At the r2SCAN meta-GGA level, TmZr$_{2}$Sn [Cmcm] shows a shear modulus of 48 GPa and a Young's modulus of 120 GPa.
According to an optimally tuned hybrid (PBE-based, with a spin-orbit correction), kyawthuite (BiSbO4) [C2/c] has a calculated excess of the least direct gap over the band gap, by the optimally tuned hybrid of 0.21 eV.
At the HSE06, on the structure from r2SCANh level, Li$_{3}$B$_{3}$As$_{2}$O$_{9}$ [P2$_{1}$/c] shows an electronic permittivity in HSE06 of 3.06.
According to r2SCAN meta-GGA, CaRhCu [Pnma] has a net moment of 0.00 μB/atom.